Computed values

Task: estimate the r²SCAN result for substitutional Be on the Fe site in orthorhombic FeB (Cmcm, orthorhombic) (1 in every 12 substituted).
Answer: lattice constant a 2.897 angstrom, lattice parameter b 7.524 angstrom, unit cell dimension c 2.916 angstrom, average distance from the impurity site to the 7 nearest atoms 2.156 angstrom and relative change in volume per atom -1.350 %

Q: What does PBEsol give for L10 NiPt?
A: The lattice constant a is 2.681 angstrom and the unit cell dimension c is 3.573 angstrom.

Task: estimate the r²SCAN result for substitutional Na on the Sr site in orthorhombic BaSrSnO₄ (Cmcm, orthorhombic) (1 in every 6 substituted).
Answer: lattice constant a 5.819 angstrom, lattice parameter b 12.95 angstrom, unit cell dimension c 5.818 angstrom, average distance from the impurity site to the 9 nearest atoms 2.897 angstrom and relative change in volume per atom -0.054 %

Q: What does r²SCAN give for trigonal CaScPt₂Ga₂ (P3̄m1, trigonal)?
A: The lattice constant a is 4.372 angstrom and the unit cell dimension c is 7.010 angstrom.